hydroxylated α-Al2O3(0001), with 15.3 bridging OH per nm², reaction O-H* + SiMe(NMe2)3 → O-SiMe(NMe2)2* + HNMe2 (first ligand exchange), 1.37 nm² cell / r2SCAN+rVV10 (remark: so low a frequency is only rough) / lower limit for the imaginary reaction-coordinate frequency of the activated complex: 51 cm^-1
clean Si(100) with a buckled-dimer p(2×2) reconstruction, reaction SiH2Cl2 → SiH2Cl* + Cl* (dissociative adsorption), slab area 1.18 nm² per cell / r2SCAN+rVV10 (remark: so low a frequency is only rough) / lower limit for the imaginary reaction-coordinate frequency of the activated complex: 49 cm^-1
clean bixbyite In$_2$O$_3$(111) surface, etch step Br2(g) → Br (on 1 O) + Br (on 2 In) (Br2 breaking its Br-Br bond), supercell cross-section 1.78 nm² / r2SCAN+rVV10 (remark: so low a frequency is only rough) / lower limit for the imaginary reaction-coordinate frequency of the activated complex: 59 cm^-1
bare Ge(111), with adatoms and rest atoms (2×2), etch step SF4(g) → F (on 1 Ge) + SF3 (on 1 Ge) (SF4 breaking its S-F bond), supercell cross-section 1.66 nm² / r2SCAN+rVV10 (remark: so low a frequency is only rough) / lower limit for the imaginary reaction-coordinate frequency of the activated complex: 122 cm^-1
H-covered Si$_{0.5}$Ge$_{0.5}$(100) surface (2×1, 1 H on each dimer atom), etch step (*Ge)(*Si)(*SiH)Ge(OH) + H2O(g) + H2O(g) → (*Ge)(*Si)Ge(OH)2 + *SiH2 + H2O(g) (H2O breaking the Ge-Si dimer bond, with a second H2O as the proton's relay), Ge with O at 1.81 Å, Si at 2.40 and 2.48 Å and Ge at 2.45 Å in the initial state, 2.48 Å bond ruptured, 1.22 nm² per cell / r2SCAN+rVV10 (remark: one random arrangement of the alloy; the saddle covers only part of the step; so low a frequency is only rough) / lower limit for the imaginary reaction-coordinate frequency of the activated complex: 94 cm^-1
bare β-Ga2O3(010), etch step *Ga + *OH + HF(g) → *Ga-F + H2O(g) (HF turning OH into H2O; once the site has reacted with 1 HF), 1.37 nm² cell / r2SCAN+rVV10 (remark: the surface is metastable, as it has a lower form; so low a frequency is only rough) / lower limit for the imaginary reaction-coordinate frequency of the activated complex: 122 cm^-1
hydroxylated m-HfO$_2$(001) surface with 7.6 nm⁻² of bridging OH, reaction O-H* + O-SiH(NMe2)2* → (O)2SiH(NMe2)* + HNMe2 (later ligand exchange; following O-H* + SiH(NMe2)3 → O-SiH(NMe2)2* + HNMe2; the grafted Si is bonded to one O of the surface), slab area 1.06 nm² per cell / r2SCAN+rVV10 (remark: so low a frequency is only rough) / lower limit for the imaginary reaction-coordinate frequency of the activated complex: 66 cm^-1